DFT results

Crystal	Theory	Minimum adsorbate–surface C–Cu distance [Å]	Minimum adsorbate–surface N–Cu distance [Å]	C–H bond length in the adsorbate [Å]	C–N bond length in the adsorbate [Å]	N–H bond length in the adsorbate [Å]
CHNH adsorbed on Cu(111)	rev-vdW-DF2	1.95	1.98	1.10	1.31	1.03